Computed values

formula, case, theory, remark, result
otherwise H-terminated Si(001)-(2×1), "reaction Sb(CH3)3(g) → Sb(CH3)2* + CH3* (dissociative adsorption) at neighbouring atoms of two dimers in one row (bare Si and bare Si), lateral cell area of 2.36 nm²", ωB97M-V//r2SCAN+rVV10, not checked against measurements, "adsorption energy prior to reaction, negative for binding -1.76 eV; product energy referenced to the separated reactants -3.41 eV"
"germanium (100)-(2×1) surface passivated with one OH and one H per dimer, OH groups in a line on one side of the dimer row", "reaction O-H* + Ta(NMe2)5 → O-Ta(NMe2)4* + HNMe2 (first ligand exchange), lateral cell area of 1.28 nm²", HSE06-D3(BJ)//r2SCAN+rVV10, not checked against measurements, "adsorption energy prior to reaction, negative for binding -1.02 eV; reaction energy after desorption of the gaseous product, relative to the separated reactants -1.44 eV; overall reaction energy at the best site found, separated reactants to separated products -1.69 eV; reaction energy from separated reactants to adsorbed products, before desorption -2.30 eV; desorption energy of the gas-phase product 0.87 eV"
α-cristobalite SiO2(101) with an F coverage of 4.9 nm⁻², "ligand transfer F* + Sn(CH3)4 → CH3* + SnF(CH3)3, which hands CH3 to a top Si atom (originally bonded to 3 O and 1 F), A = 1.63 nm² per surface cell", ωB97M-V//r2SCAN+rVV10, not checked against measurements, "pre-reaction adsorption energy, negative for a bound state -0.43 eV; ΔE_r from isolated reactants to desorbed products 0.26 eV; reaction energy from the separated reactants to the adsorbed products, before desorption -0.32 eV; desorption energy of the volatile product 0.58 eV"
fluorinated anatase TiO2(001) carrying 4.7 atop F per square nanometre, "etch step *TiF + HCl(g) → *TiF-Cl + H (on 1 O) (HCl splitting its H-Cl bond), A = 1.28 nm² per surface cell", rev-vdW-DF2//r2SCAN+rVV10, not checked against measurements, "pre-reaction adsorption energy, negative for a bound state -0.32 eV; energy of reaction, separated reactants to product -0.59 eV"
clean AlN(10-10) surface, "reaction In(CH3)3(g) → In(CH3)2* + CH3* (dissociative adsorption; In(CH3)2 goes to the N atom and CH3 to the Al atom) at two top atoms that face each other across a trough (bare Al and bare N), lateral cell area of 1.23 nm²", HSE06-D3(BJ)//r2SCAN+rVV10, not checked against measurements, "adsorption energy prior to reaction, negative for binding -2.53 eV; product energy referenced to the separated reactants -2.73 eV"
amorphous Si3N4 terminated with 4.3 F atoms and 4.3 NH groups per nm², "etch step (*N)3SiF + CF4(g) → (*N)2SiF2 + *N(CF3) (CF4 breaking the Si-N back bond), at the silicon atom that originally has one 1.58 Å Si-F bond and 1.73, 1.77 and 1.80 Å Si-N bonds, losing the 1.73 Å bond, 1.16 nm² per cell", r2SCAN+rVV10, "not checked against measurements; one patch of a glass that a learned potential made; one site of one small amorphous model; the surface is metastable, as it has a lower form", pre-reaction adsorption energy (negative = favorable) -0.31 eV; product energy relative to the separated reactants at the best site found -0.99 eV
bare (110) facet of InP, "etch step PF3(g) → F (on 1 In) + PF2 (on 1 P) (PF3 breaking its P-F bond), A = 1.47 nm² per surface cell", HSE06-D3(BJ)//r2SCAN+rVV10, not checked against measurements, "pre-reaction adsorption energy, negative for a bound state -0.51 eV; energy of reaction, separated reactants to product -0.17 eV"
MgF2(110), "ligand transfer F* + AlCl(CH3)2 → Cl* + AlF(CH3)2, which hands Cl to a top Mg atom (originally bonded to 5 F), 1.58 nm² cell", RPBE//r2SCAN+rVV10, not checked against measurements, "pre-reaction adsorption energy, negative for a bound state -0.87 eV"
hydroxylated monoclinic HfO2 (-111) with terminal and bridging OH densities of 2.3 and 2.3 nm⁻² respectively, "reaction OH* + tBuOH → OtBu* + H2O (surface group's replacement), lateral cell size 1.31 nm²", RPBE//r2SCAN+rVV10, not checked against measurements, "adsorption energy prior to reaction (negative values indicate binding) -0.19 eV; ΔE from infinitely separated reactants to infinitely separated products 0.31 eV; reaction energy ΔE at the best site sampled, with reactants and products at infinite separation 0.36 eV; reaction energy from isolated reactants to adsorbed products (before desorption) 0.22 eV; E_des of the gas-phase product 0.09 eV"
adsorbate-free rutile-type SnO2(110), "ligand transfer O* + COF2 → O-COF* + F*, which hands F to a top Sn atom (originally bonded to 5 O), A = 1.29 nm² per surface cell", HSE06-D3(BJ)//r2SCAN+rVV10, not checked against measurements; sensitive to the slab's thickness, "pre-reaction adsorption energy, negative for a bound state -1.64 eV; energy of reaction, separated reactants to product -2.49 eV"
otherwise clean (001) surface of GaAs in the β2(2×4) structure, "reaction AsH2C(CH3)3(g) + Cl* → AsHC(CH3)3* + HCl(g) (exchange with a surface group; the molecule's H atom bonds to the surface group's Cl atom, and the rest of the molecule stays on the surface) at a surface Ga atom at the trench's edge, H on an adjacent As, 2.55 nm² surface cell", r2SCAN+rVV10, not checked against measurements, "adsorption energy prior to reaction, negative for binding -1.17 eV; reaction energy after desorption of the gaseous product, relative to the separated reactants 0.30 eV; reaction energy from separated reactants to adsorbed products, before desorption -0.27 eV; desorption energy of the gas-phase product 0.58 eV"
"hydroxylated α-Al2O3(0001), with 15.3 bridging OH per nm²", "reaction O-SiH3* + H2O → O-SiH2(OH)* + H2 (co-reactant's ligand exchange; following O-H* + SiH3(NiPr2) → O-SiH3* + HNiPr2; the grafted Si is bonded to one O of the surface), 1.37 nm² cell", RPBE//r2SCAN+rVV10, not checked against measurements, adsorption energy prior to reaction (negative values indicate binding) -0.25 eV; ΔE from infinitely separated reactants to infinitely separated products -0.86 eV; reaction energy from isolated reactants to adsorbed products (before desorption) -0.83 eV; E_des of the gas-phase product -0.03 eV
otherwise hydrogen-covered (11-20) face of 4H-SiC, "reaction SiCl3CH3(g) → SiCl2CH3* + Cl* (dissociative adsorption; SiCl2CH3 goes to the C atom and Cl to the Si atom) at two bonded surface atoms (bare Si and bare C), lateral cell size 1.07 nm²", r2SCAN+rVV10, not checked against measurements, adsorption energy prior to reaction (negative values indicate binding) -0.65 eV; final-state energy referenced to the separated reactants -1.43 eV
Si0.5Ge0.5(100)-2×1 capped with one Cl per dimer atom, "etch step Cl(g) → Cl (on its neighbour Si), with none of the surface's bonds parted (the first reaction of Cl• near the Si-Si back bond of (*GeCl)(*Si)2SiCl), near the site: one Si atom starts bonded to Si at 2.35, Ge at 2.38, Ge at 2.40, Ge at 2.40 Å, 1.22 nm² cell", r2SCAN+rVV10, not checked against measurements; one random arrangement of the alloy; without the halogen atom's spin-orbit coupling, "pre-reaction adsorption energy, negative for a bound state -0.32 eV"